Task: estimate the HSE06 hybrid DFT result for Zn(Ir) in A15 IrV3 (1 in 8).
Answer: electronic DOS in a window of about ±0.4 eV centered on the Fermi energy 0.521 states/eV per atom

Task: estimate the HSE06 hybrid DFT result for the (11-20) surface of beta-USi2 (P6/mmm) (10.0 Å film) (remark: doubtful).
Answer: work function φ 3.82 eV
In the lab, USi2 (phase not stated) shows a work function of 3 eV (thermionic emission).

Q: What does MS1 give for a (110)-oriented surface of TaNbW2 intermetallic (#225) (11.3 Å film)?
A: The theoretical band-gap energy is 0.00 eV.

Q: What does DFT (PBEsol) give for Al2Si2O7 (#14)?
A: The mean atomic volume is 10.5 Å3/atom.

Q: What does DFT (PBEsol) give for Ir3Fe2Ni2 intermetallic (#63)?
A: The calculated density is 15.62 g/cm³, the mean NN distance is 2.502 Å, the lattice parameter a is 3.767 Å, the cell parameter along the b axis is 24.15 Å, the c-axis lattice parameter is 3.767 Å and the average distance between Ni and its 12 nearest neighbours is 2.566 Å.

Task: estimate the PBEsol+U result for magnesium nickel oxide (Mg2NiO3) (#164).
Answer: theoretical band-gap energy 3.76 eV

Task: estimate the r2SCAN+D3(BJ) result for TaZr2Se2S3Te (#8).
Answer: electronic DOS in a window of about ±0.4 eV centered on the Fermi energy 0.369 states/eV per atom, G_VRH 23.78 GPa, E_VRH 58.00 GPa, mixing energy relative to Zr2TaSe5Te and Zr2TaS5Te in the Cm structure -5.108 meV/atom and ν_VRH 0.220

Task: estimate the GAM result for a (110)-oriented surface of CoPt8 intermetallic (#139) (5.8 Å film).
Answer: net magnetic moment μ 0.57 μB/atom

Task: estimate the SCAN0 result for Si(Sb) in Ca3SbBr3 (#221) (1 in 4) (remark: doubtful).
Answer: net μ_spin per cell 0.250 μ_B and maximum spin magnetic moment on a single atom 0.059 μ_B

Task: estimate the TM result for neutral Ga(Sn) (4-fold site) in Sr2Cu4GaSn3 intermetallic (#115) (30-atom cell).
Answer: electronic DOS in a window of about ±0.4 eV centered on the Fermi energy 0.433 states/eV per atom

Q: What does DFT-LDA give for a (010) thin film of IrRhAl4 intermetallic (about 7 Å thick (on the ordered crystal's own axes), with Co for the outermost Al)?
A: The work function φ is 4.53 eV.

Q: What does r2SCAN meta-GGA give for the (10-10) surface of MgCd2S3 (P-3m1) (13.1 Å film)?
A: The surface formation energy is 1.04 J/m^2.

Task: estimate the MACE-MPA-0 (machine-learned potential) result for Te substituting for Se in Pb5SnS5Se (P3m1) (1 in 4).
Answer: ΔE_sub 0.45 eV

Task: estimate the r2SCAN meta-GGA result for neutral V(Hf) (8-fold site) in Hf3TaRu2 intermetallic (#123) (24-atom cell, from the pure elements) (remark: doubtful: it includes the strain energy of another functional's geometry).
Answer: E_form 4.49 eV

Q: What does r2SCAN meta-GGA give for Ir4PtAl5 intermetallic (#123)?
A: The lattice parameter a is 2.937 Å, the c-axis lattice parameter is 15.83 Å, the calculated density is 13.37 g/cm³, the mean NN distance is 2.599 Å and the minimum interatomic distance is 2.580 Å.

Task: estimate the SG4 result for a (100)-oriented surface of Y2Cu2Ga intermetallic (#65) (8.1 Å film) (remark: doubtful: it includes the strain energy of another functional's geometry).
Answer: surface formation energy 1.45 J/m^2

Task: estimate the HSE06 hybrid DFT result for Zn4SSe3 (#156).
Answer: lattice parameter a 3.978 Å and c-axis lattice parameter 13.05 Å

Task: estimate the DFT (PBEsol) result for the (100) surface of PbSnO3 (C2/m) (12.6 Å film).
Answer: ionization potential (IP) 6.58 eV

Task: estimate the HSE06 hybrid DFT result for a (11-20)-oriented surface of potassium rhodium telluride (KRhTe2) (#160) (8.2 Å film).
Answer: conduction band minimum below the vacuum level 3.19 eV

Q: What does DFT (PBEsol) give for a (001)-oriented surface of Au3Ag4 intermetallic (#12) (12.5 Å film)?
A: The surface formation energy is 0.99 J/m^2.

Task: estimate the r2SCAN meta-GGA result for WFe2Ni intermetallic (#119).
Answer: electronic DOS in a window of about ±0.4 eV centered on the Fermi energy 0.674 states/eV per atom, spin polarization around the Fermi energy -36.57 % and maximum spin magnetic moment on a single atom 2.347 μ_B

Task: estimate the WC result for a (11-20) thin film of magnesium platinum gallium germanide (Mg4Pt2GaGe) (about 11 Å thick (on the ordered crystal's own axes), with Hg for the outermost Mg) (remark: doubtful).
Answer: electronic DOS in a window of about ±0.2 eV centered on the Fermi energy 0.341 states/eV per atom

Task: estimate the r2SCAN meta-GGA result for Pd(Cu) (site 4 of 6) in Cu15In4 intermetallic (#123) (3.33% Pd).
Answer: lattice parameter a 3.798 Å, c-axis lattice parameter 18.25 Å, avg. dopant–NN distance (11 neighbors) 2.682 Å and change in average atomic volume 0.497 %

Task: estimate the vdW-DF2 result for a (100)-oriented surface of Ru2Ir3Co2 intermetallic (#12) (8.7 Å film) (remark: doubtful: it includes the strain energy of another functional's geometry).
Answer: surface formation energy 2.06 J/m^2

Q: What does PET-MAD-S 1.6 (machine-learned potential) give for TaNb2Mo5 intermetallic (#139) (remark: without LO-TO splitting)?
A: The highest Γ-point phonon frequency is 234 cm^-1.

Q: What does HSE06 hybrid DFT give for dinickel boride(001) surface (#62) (12.5 Å film) (remark: doubtful: it includes the strain energy of another functional's geometry)?
A: The surface formation energy is 2.16 J/m^2.

Task: estimate the r2SCAN meta-GGA result for F(N) in pyrite-type GeN2 (1 in 16).
Answer: lattice parameter a 4.708 Å, mean separation between the doped site and its nearest neighbour (NN) 2.024 Å and change in average atomic volume 1.942 %

Task: estimate the HSE06+D3(BJ) result for In3GaTe2S2 (Pm) (remark: doubtful: it includes the strain energy of another functional's geometry).
Answer: mixing energy relative to Ga2TeS and In2TeS in the R3m structure 32.89 meV/atom

Task: estimate the TM result for a (100)-oriented surface of magnesium lanthanum silver silicide (MgLaAgSi2) (#119) (8.5 Å film) (remark: doubtful: it includes the strain energy of another functional's geometry).
Answer: surface formation energy 1.45 J/m^2

Task: estimate the DFT (PBEsol) result for Cd(Ge) in chalcopyrite ZGP (1 in 8).
Answer: ΔE_sub 1.53 eV

Task: estimate the DFT (PBEsol) result for anatase hafnium dioxide(110) surface (8.4 Å film).
Answer: surface formation energy 1.77 J/m^2

Q: What does r2SCAN meta-GGA give for Mg substituting for Na (site 1 of 2) in NaSe2 (I-42d) (1 in 16)?
A: The lattice parameter a is 10.25 Å, the c-axis lattice parameter is 12.06 Å and the change in average atomic volume is -0.904 %.